PBEsol gives LaFeF₆ (No. 225) ((110) in-plane biaxial strain of -1.6%) a volume per atom of 18.9 Å³ per atom.
LDA predicts that Ta2VC2 (R-3m) has a volume per atom of 11.5 Å³ per atom.
SevenNet-l3i5 (machine-learned potential) predicts that Ba₅Sr₃Au₄ (No. 8) has a volume per atom of 51.1 Å³ per atom.
PBEsol+SOC gives Zr₂MoPt (No. 225) a near-Fermi-level density of states (DOS, window half-width ≈ 0.2 eV) of 0.435 states/eV per atom and an average electron speed at the Fermi level of 4.047 10⁵ m/s.
PBEsol predicts that Al₂GeTe (No. 122) (sheared by +1.5% between the [100] and [001] axes) (remark: without LO-TO splitting) has a highest phonon wavenumber at q = 0 (without LO–TO splitting) of 381 cm⁻¹.
PET-MAD-S 1.6 (machine-learned potential) predicts that Rb₂SrCdAs₂ (No. 115) has a formation energy of -0.79 eV per atom.
LDA gives CsRbCaBrI₃ (No. 44) a volume per atom of 42.3 Å³ per atom.
HSE06+BSE predicts that CsRb₂At₃ (No. 164) has a refractive index at λ = 589 nm from the Bethe–Salpeter equation of 2.054.
HSE06 predicts that LaCuSe2 (R-3m) has a calculated Eg of 2.99 eV.
PBEsol predicts that CSi₂ (No. 44) has a near-Fermi-level density of states (DOS, window half-width ≈ 0.2 eV) of 0.135 states/eV per atom.
r2SCAN gives BaHfAs₂O₈ (No. 12) (at the lattice parameters of BaTiAs₂O₈) a lowest optical phonon frequency at Γ (imaginary shown as negative) of 16.91 cm⁻¹, a ⟨ε∞⟩ of 3.136 and a long-wavelength index of refraction (isotropic average) of 1.771.
r²SCAN+D3(BJ)-ATM gives LiScSTe (Cc) a ⟨ε∞⟩ of 5.099 and a long-wavelength index of refraction (isotropic average) of 2.258.
SCAN gives Al₅N₄P (No. 119) a formation energy of -1.32 eV per atom.
PBEsol predicts that La2Y2O4TeSe (Amm2) (+2% biaxial strain in the (001) plane) (remark: without LO-TO splitting) has a highest phonon wavenumber at q = 0 (without LO–TO splitting) of 551 cm⁻¹.
r2SCAN gives Ag₂HgBr₂I₂ (No. 1) ((010) in-plane biaxial strain of +1.5%) (remark: without LO-TO splitting) a highest phonon wavenumber at q = 0 (without LO–TO splitting) of 142 cm⁻¹.
PET-OMAD-S+D3(BJ) (machine-learned potential) predicts that Cs₂SiAsP (No. 46) has a maximum zone-centre vibrational frequency of the computational cell of 471.9 cm⁻¹ and an energy relative to the composition-weighted average of Cs₂SiP₂ and Cs₂SiAs₂ in their Ibam forms of 1.122 meV atom⁻¹.
PET-OMat-S (machine-learned potential) predicts that MgZnS₂ (No. 122) has a volume per atom of 21.6 Å³ per atom.
HSE06 predicts that Sn2TiS3Se3 (R3) has a calculated Eg of 0.74 eV.
PET-OMAD-S (machine-learned potential) predicts that IrF3 (R-3c) has a K0 of 61 GPa.
HSEsol gives Hf₂Mo₃Pt (No. 166) a volume per atom of 17.1 Å³ per atom.
HSE06 gives TaNbCo₃Ag (No. 160) (at the lattice parameters of TaNbCo₃Cu) a near-Fermi-level density of states (DOS, window half-width ≈ 0.2 eV) of 0.384 states/eV per atom.
optPBE-vdW predicts that MnPd₂Ga (No. 225) has a calculated Eg of 0.00 eV.
DD-r²SCANH+SOC gives AlSb₃S₂Se₄ (No. 8) a calculated Eg of 2.18 eV.
r2SCAN gives BaAgCl6 (R-3m) a lowest optical phonon frequency at Γ (imaginary shown as negative) of -65.77 cm⁻¹.